[PBEsol on HSE06 geometries] all-amorphous ZrO2-on-Al2O3 stack, O vacancy (charge +1; spin moment 1 μB; 3.1 Å into the amorphous ZrO2 from the interface; nearest its centre are Zr at 2.4 Å, Zr at 2.4 Å and O at 2.5 Å) in a stack (remark: atoms' shifts narrowly missed their lab check; one small model of the interface; includes a wider rearrangement of the stack): defect-induced initial-state O 1s binding-energy shift for one atom 3.7 Å from the defect center (lower-valued of 2 site types at that distance) = 0.09 eV, defect-induced O 1s BE shift without final-state effects (one atom 3.7 Å from the defect center, higher signed value of the 2 site types there) = 0.24 eV, initial-state contribution to the defect-induced Al 2p binding-energy shift of an atom 3.7 Å from the defect's center = 0.10 eV, initial-state contribution to the defect-induced O 1s binding-energy shift of an atom 3.8 Å from the defect's center = 0.13 eV
[PBEsol on HSE06 geometries] all-amorphous Al2O3-on-InGaZn4O7 stack, O vacancy with 2 N in place of 2 O beside it (charge 0; 1.3 Å into the amorphous Al2O3 from the interface; nearest its centre are Al at 1.3 Å, N at 1.3 Å and N at 1.8 Å) in a stack (remark: atoms' shifts narrowly missed their lab check; one small model of the interface; includes a wider rearrangement of the stack; atoms move off their sites): initial-state contribution to the defect-induced O 1s binding-energy shift of an atom 4.6 Å from the defect's center = -0.34 eV
[PBEsol on r²SCAN geometries] non-crystalline HfO2 confined between the (001) faces of two Ti3AlC electrodes, Al on Ti's site (in the electrode's outer plane; nearest its centre are Al at 0.0 Å, O at 1.9 Å and C at 2.1 Å) in a stack (remark: atoms' shifts narrowly missed their lab check; one small model of the interface; the stack's own moments are left out): initial-state contribution to the defect-induced O 1s binding-energy shift of an atom 3.8 Å from the defect's center = 0.02 eV
[PBEsol on HSE06 geometries] amorphous HfO2 on amorphous SiO2, O vacancy (charge 0; 0.3 Å into the amorphous HfO2 from the interface; nearest its centre are Si at 1.4 Å, Hf at 2.0 Å and O at 2.5 Å) in a stack (remark: atoms' shifts narrowly missed their lab check; one small model of the interface): initial-state contribution to the defect-induced O 1s binding-energy shift of an atom 2.8 Å from the defect's center = 0.03 eV, initial-state contribution to the defect-induced O 1s binding-energy shift of an atom 2.9 Å from the defect's center = -0.01 eV, initial-state contribution to the defect-induced O 1s binding-energy shift of an atom 3.1 Å from the defect's center = -0.03 eV, initial-state contribution to the defect-induced O 1s binding-energy shift of an atom 3.2 Å from the defect's center = -0.01 eV, initial-state contribution to the defect-induced Si 2p binding-energy shift of an atom 3.2 Å from the defect's center = -0.18 eV, initial-state contribution to the defect-induced Hf 4f binding-energy shift of an atom 3.3 Å from the defect's center = -0.10 eV
[PBEsol on HSE06 geometries] HfO2/SiO2 on a (001)-oriented silicon substrate, O vacancy (charge 0; 2.2 Å into the amorphous SiO2 from the Si/SiO2 interface at the channel's lower face; nearest its centre are Si at 1.3 Å, Si at 1.3 Å and O at 2.1 Å) in a stack (remark: atoms' shifts narrowly missed their lab check; one small model of the interface): initial-state contribution to the defect-induced O 1s binding-energy shift of an atom 3.1 Å from the defect's center = -0.02 eV, mean defect-induced chemical shift of the silicon 2p binding energy (initial state, 2 atoms at 3.3 Å from the defect centre) = 0.00 eV, initial-state contribution to the defect-induced Si 2p binding-energy shift of an atom 3.4 Å from the defect's center = -0.01 eV, initial-state contribution to the defect-induced O 1s binding-energy shift of an atom 3.4 Å from the defect's center = -0.01 eV, initial-state contribution to the defect-induced O 1s binding-energy shift of an atom 3.5 Å from the defect's center = 0.00 eV, initial-state contribution to the defect-induced Hf 4f binding-energy shift of an atom 3.8 Å from the defect's center = -0.06 eV
[PBEsol on HSE06 geometries] HfO2/SiO2 on strained Si0.75Ge0.25(001) lattice-matched in plane to Si, Si dangling bond (backed by two Si and one Ge) (charge -1; 0.1 Å into the Si0.75Ge0.25 from the Si0.75Ge0.25/SiO2 interface at the channel's upper face; nearest its centre are Si at 0.0 Å, Si at 2.4 Å and Si at 2.4 Å) in a stack (remark: atoms' shifts narrowly missed their lab check; one small model of the interface; the alloy is an ordered stand-in): defect-induced initial-state O 1s binding-energy shift for one atom 4.3 Å from the defect center (lower-valued of 2 site types at that distance) = -0.28 eV, defect-induced O 1s BE shift without final-state effects (one atom 4.3 Å from the defect center, higher signed value of the 2 site types there) = -0.20 eV, mean defect-induced chemical shift of the silicon 2p binding energy (initial state, 2 atoms at 4.3 Å from the defect centre) = -0.27 eV
[PBEsol on r²SCAN geometries] o-phase Hf0.5Zr0.5O2 MIM stack (TiN(111) electrodes, O excess of 5.6 atoms nm⁻²), Al on Ti's site (in the electrode's outer plane that the polarization points towards; nearest its centre are Al at 0.0 Å, O at 1.9 Å and O at 1.9 Å) in a stack (remark: atoms' shifts narrowly missed their lab check; one small model of the interface; the oxide has a head-to-head domain wall): defect-induced initial-state O 1s binding-energy shift for one atom 1.9 Å from the defect center (lower-valued of 2 site types at that distance) = -0.12 eV, defect-induced O 1s BE shift without final-state effects (one atom 1.9 Å from the defect center, higher signed value of the 2 site types there) = -0.05 eV, average initial-state N 1s BE shift due to the defect for the 2 atoms in the lower-valued of 2 groups 2.0 Å from its center = -0.29 eV, defect-induced N 1s BE shift without final-state effects (one atom 2.0 Å from the defect center, higher signed value of the 2 site types there) = -0.24 eV, initial-state contribution to the defect-induced O 1s binding-energy shift of an atom 2.1 Å from the defect's center = -0.06 eV, defect-induced initial-state Ti 2p binding-energy shift for one atom 3.0 Å from the defect center (lower-valued of 2 site types at that distance) = -0.03 eV
[PBEsol on HSE06 geometries] interface model of orthorhombic Hf0.5Zr0.5O2(100) on a-SiO2, interstitial H (charge +1; 4.0 Å into the orthorhombic Hf0.5Zr0.5O2 from the interface; nearest its centre are H at 0.0 Å, O at 1.0 Å and O at 2.0 Å) in a stack (remark: atoms' shifts narrowly missed their lab check; one small model of the interface; the alloy is an ordered stand-in): initial-state contribution to the defect-induced O 1s binding-energy shift of an atom 3.1 Å from the defect's center = 0.11 eV, initial-state contribution to the defect-induced O 1s binding-energy shift of an atom 3.3 Å from the defect's center = 0.14 eV, initial-state contribution to the defect-induced O 1s binding-energy shift of an atom 3.5 Å from the defect's center = 0.19 eV
[PBEsol on HSE06 geometries] amorphous Al2O3 on bixbyite In2O3(001), O vacancy (charge +2; 1.2 Å into the amorphous Al2O3 from the interface; nearest its centre are O at 1.6 Å, Al at 2.1 Å and In at 2.5 Å) in a stack (remark: atoms' shifts narrowly missed their lab check; one small model of the interface): initial-state contribution to the defect-induced O 1s binding-energy shift of an atom 1.6 Å from the defect's center = 0.91 eV, initial-state contribution to the defect-induced Al 2p binding-energy shift of an atom 2.1 Å from the defect's center = 0.99 eV, initial-state contribution to the defect-induced In 3d binding-energy shift of an atom 2.5 Å from the defect's center = 0.94 eV, initial-state contribution to the defect-induced O 1s binding-energy shift of an atom 2.5 Å from the defect's center = 0.75 eV, initial-state contribution to the defect-induced Al 2p binding-energy shift of an atom 2.7 Å from the defect's center = 0.74 eV, mean defect-induced chemical shift of the oxygen 1s binding energy (initial state, 2 atoms at 2.9 Å from the defect centre) = 1.07 eV
[PBEsol on HSE06 geometries] amorphous HfO2 on amorphous InGaZnO4, interstitial H (charge +1; 5.8 Å into the amorphous InGaZnO4 from the interface; nearest its centre are H at 0.0 Å, O at 1.0 Å and O at 1.8 Å) in a stack (remark: atoms' shifts narrowly missed their lab check; one small model of the interface; includes a wider rearrangement of the stack): initial-state contribution to the defect-induced O 1s binding-energy shift of an atom 3.4 Å from the defect's center = 0.23 eV, initial-state contribution to the defect-induced O 1s binding-energy shift of an atom 3.6 Å from the defect's center = 0.06 eV, initial-state contribution to the defect-induced Ga 2p binding-energy shift of an atom 3.7 Å from the defect's center = 0.18 eV, initial-state contribution to the defect-induced O 1s binding-energy shift of an atom 3.8 Å from the defect's center = 0.14 eV
[PBEsol on HSE06 geometries] atomistic model 3 of SiO2 on the (001) surface of silicon, Si dangling bond (backed by three O) (charge +1; 3.3 Å into the amorphous SiO2 from the interface; nearest its centre are Si at 0.0 Å, O at 1.5 Å and O at 1.6 Å) in a stack (remark: atoms' shifts narrowly missed their lab check; one small model of the interface): initial-state contribution to the defect-induced O 1s binding-energy shift of an atom 3.4 Å from the defect's center = 0.62 eV, initial-state contribution to the defect-induced O 1s binding-energy shift of an atom 3.5 Å from the defect's center = 0.89 eV, initial-state contribution to the defect-induced O 1s binding-energy shift of an atom 3.6 Å from the defect's center = 0.88 eV, defect-induced initial-state O 1s binding-energy shift for one atom 3.8 Å from the defect center (lower-valued of 2 site types at that distance) = 0.39 eV, defect-induced O 1s BE shift without final-state effects (one atom 3.8 Å from the defect center, higher signed value of the 2 site types there) = 0.90 eV, initial-state contribution to the defect-induced O 1s binding-energy shift of an atom 3.9 Å from the defect's center = 0.69 eV
[PBEsol on HSE06 geometries] all-amorphous Al2O3-on-In3GaZn2O8 stack, interstitial H (charge +1; 1.2 Å into the amorphous Al2O3 from the interface; nearest its centre are H at 0.0 Å, O at 1.0 Å and O at 2.2 Å) in a stack (remark: atoms' shifts narrowly missed their lab check; one small model of the interface; includes a wider rearrangement of the stack): initial-state contribution to the defect-induced O 1s binding-energy shift of an atom 1.0 Å from the defect's center = 1.26 eV, initial-state contribution to the defect-induced O 1s binding-energy shift of an atom 2.2 Å from the defect's center = 0.26 eV, initial-state contribution to the defect-induced Al 2p binding-energy shift of an atom 2.4 Å from the defect's center = 0.16 eV, initial-state contribution to the defect-induced O 1s binding-energy shift of an atom 2.5 Å from the defect's center = -0.28 eV, initial-state contribution to the defect-induced O 1s binding-energy shift of an atom 2.7 Å from the defect's center = 0.22 eV, initial-state contribution to the defect-induced In 3d binding-energy shift of an atom 2.7 Å from the defect's center = 0.23 eV